freestanding (111)-oriented HfO2 thin film 2 cation layers thick, cut from the ferroelectric orthorhombic Pca2_1 phase, P ∥ c, 4 × (O → 2 F) per face, 45 Å² cell; r2SCAN+rVV10 (remark: not checked against measurements); total energy of the corresponding bulk phase relative to the bulk m-phase (P21/c): 44.8 meV per cation
freestanding (011)-oriented Hf0.5Zr0.5O2 thin film 8 cation layers thick, cut from the ferroelectric orthorhombic Pca2_1 phase, polarization along c, alternating Hf and Zr planes, 1 O replaced by NH per 37 Å² cell on each surface; r2SCAN+rVV10 (remark: not checked against measurements); total energy of the corresponding bulk phase relative to the bulk m-phase (P21/c): 38.7 meV per cation